First-principles data

AlGa2YN4 (Pmm2), neutral Al on the Y site, 32-atom host supercell, chemical potentials taken from the elemental phases by HSE06 → formation energy -0.03 eV
V2Mo2S3Te5 (P3m1) by r2SCAN+rVV10 → density of states within about 0.4 eV of the Fermi level 0.226 states/eV per atom, spin polarisation near the Fermi level 14.05 %, largest spin moment on one atom 1.220 μB
Sn3Ge3Se4Te2 (Cm) by r2SCAN → lattice constant a 18.45 Å, lattice constant b 4.165 Å, lattice constant c 8.759 Å
MnNaK2Cl6 (I4/m) by DD-PBE0 → calculated gap between filled and empty levels 2.691 eV, largest spin moment on one atom 3.835 μB
NiCoPdPt3Si6 (Pm) by PBEsol → formation energy -0.61 eV/atom
CdHg3Se2Te2 (R3m), (11-20) surface, 4.5 Å film by BEEF-vdW → calculated smallest direct gap 1.314 eV
NaCaIrH6 (F-43m), neutral H interstitial, 72-atom cell by HSE06 → calculated widest gap near the Fermi level 4.498 eV, calculated gap between filled and empty levels 0.000 eV
ordered MgS0.5Te0.5(110) surface (I-42d), 4.3 Å thin film by HISS → calculated smallest direct gap 4.438 eV
CoFeGe4 (Cmmm) by PBEsol+DMFT → largest lasting moment of a d shell in the paramagnet 0.434 μB, largest instantaneous moment of a d shell 1.680 μB, mass enhancement of the quasiparticles 1.480
SrCa5V4O14 (Amm2) by PBEsol → volume 11.4 Å³/atom
Al2CuSe3I (Cm) by r2SCAN → lattice constant a 13.19 Å, lattice constant b 3.898 Å, lattice constant c 7.007 Å, β of the conventional cell 99.28 °
Ag3Au2 (C2/m) by PET-OMAD-S (machine-learned potential) → lowest optical phonon at the zone centre (negative if imaginary) 81.97 cm⁻¹
orthorhombic perovskite potassium manganese trifluoride (Pnma), Cd on the Mn site, substitution level 1/8 by PBEsol (remark: not the ground state; doubtful: two programs disagree under PBEsol) → substitution energy 0.38 eV
ZrTaCSn(11-20) surface (P-3m1), 8.2 Å thin film by PBEsol → work function 3.78 eV
PbClI(100) surface (P4/nmm), 14.2 Å thin film by r2SCAN+rVV10 → electron affinity 3.55 eV
marcasite-type ruthenium diphosphide by PBEsol → formation energy -0.69 eV/atom